DFT results

crystal; space group; method; remark; mixing energy relative to ZrSn3S8 and ZrSn3Te8 in the P2/m structure [meV/atom]
ZrSn3TeS7; Pm; r2SCAN+D3(BJ); doubtful: it includes the strain energy of another functional's geometry; 8.421